DFT results

According to RPBE on rescaled rev-vdW-DF2 geometries, outward migration of carbon at Rh(110) (carbon at 1.6 atoms per nm², moving from its lowest energy minimum at depths of 2.15 to 4.3 Å to its lowest at depths up to 2.15 Å) has an effective barrier for the overall process, ZPE not included of 1.50 eV.